Computed values

SrBi3Ru4O14 (C2, no. 5) / r²SCAN / strontium electric field gradient (V_zz): -11.0 ×10²¹ V/m² / EFG asymmetry (Sr): 0.25 / size of the Sr NMR quadrupolar coupling C_Q: 81.3 MHz / highest ν_NQR(Sr): 13.5 MHz
C28H38Cl2Cu2N2P2PtS2 (P-1, no. 2) / r2SCAN+rVV10 / electron density-of-states effective mass: 3.9 m0 / conduction-band effective DOS at room temperature: 1.9e+20 per cm³ / gap to the next-higher conduction band: 0.42 eV / effective mass of holes: 2.8 m0 / effective hole mass for density of states calculations: 4.1 m0 / valence-band effective DOS at room temperature: 2.1e+20 per cm³
C4H6AgF6N2Sb (P21/c, no. 14) / r2SCAN+rVV10 / silver electric field gradient (V_zz): -21.3 ×10²¹ V/m² / EFG asymmetry (Ag): 0.22 / antimony electric field gradient (V_zz): -1.88 ×10²¹ V/m² / EFG asymmetry (Sb): 0.16 / size of the Sb NMR quadrupolar coupling C_Q: 24.7 MHz / highest ν_NQR(Sb): 7.38 MHz
Y2PdAg3 (Pmm2) / r²SCAN / shear modulus: 9.5 GPa / modulus of elasticity: 27.3 GPa / Poisson ratio: 0.44 / ρ: 7.79 g/cm3 / inverse volume compressibility: 69.8 GPa / A_U: 26